Computed values

When monoclinic AlGa₂MnS₆ (C2/c, No. 15) (at 600 K) is calculated with r2SCAN, the phonon frequency below which 50% of the heat is carried is 45 cm⁻¹ and the phonon frequency below which 90% of the heat is carried is 90 cm⁻¹.
When rhombohedral CaLaNS (R3m, No. 160) (at 600 K) is calculated with r2SCAN, the phonon frequency below which 50% of the heat is carried is 68 cm⁻¹ and the phonon frequency below which 90% of the heat is carried is 173 cm⁻¹.
We ran r2SCAN on rhombohedral Ba₄O₁₂Ta₂W (R3m, No. 160) (at 300 K) and found that its phonon frequency below which 50% of the heat is carried is 56 cm⁻¹ and its phonon frequency below which 90% of the heat is carried is 296 cm⁻¹.
When tetragonal FNa₅O₁₆Si₄Tb₄ (I4̄, No. 82) (at 300 K) is calculated with r2SCAN, the phonon frequency below which 50% of the heat is carried is 52 cm⁻¹ and the phonon frequency below which 90% of the heat is carried is 207 cm⁻¹.
We ran r²SCAN+rVV10 on monoclinic ordered PtSe₀.₅S₁.₅ (C2/m, No. 12) (at 300 K) and found that its phonon frequency below which 50% of the heat is carried is 70 cm⁻¹ and its phonon frequency below which 90% of the heat is carried is 119 cm⁻¹.
When orthorhombic MoNiO₄ (Cmcm, No. 63) (at 600 K) is calculated with r²SCAN+U, the phonon frequency below which 50% of the heat is carried is 68 cm⁻¹ and the phonon frequency below which 90% of the heat is carried is 212 cm⁻¹.
When rhombohedral La₆MoO₁₂ (R3̄, No. 148) (at 600 K) is calculated with r2SCAN, the phonon frequency below which 50% of the heat is carried is 46 cm⁻¹ and the phonon frequency below which 90% of the heat is carried is 141 cm⁻¹.
We ran r2SCAN on L12 CrPt₃ (Pm3̄m, No. 221) (at 600 K) and found that its phonon frequency below which 50% of the heat is carried is 63 cm⁻¹ and its phonon frequency below which 90% of the heat is carried is 136 cm⁻¹.
We ran r2SCAN on hexagonal perovskite Ba₃O₉Ru₂Zn (at 300 K) and found that its phonon frequency below which 50% of the heat is carried is 59 cm⁻¹ and its phonon frequency below which 90% of the heat is carried is 206 cm⁻¹.
We ran r2SCAN on tetragonal Bi₂BrO₄Tb (P4/mmm, No. 123) (at 600 K) and found that its phonon frequency below which 50% of the heat is carried is 53 cm⁻¹ and its phonon frequency below which 90% of the heat is carried is 313 cm⁻¹.
When tetragonal ordered Cs₀.₅K₀.₅CaSb (P4mm, No. 99) (at 300 K) is calculated with r²SCAN+rVV10, the phonon frequency below which 50% of the heat is carried is 34 cm⁻¹ and the phonon frequency below which 90% of the heat is carried is 188 cm⁻¹.
We ran r2SCAN on trigonal O₆SrTeZr (P3̄1c, No. 163) (at 600 K) and found that its phonon frequency below which 50% of the heat is carried is 57 cm⁻¹ and its phonon frequency below which 90% of the heat is carried is 203 cm⁻¹.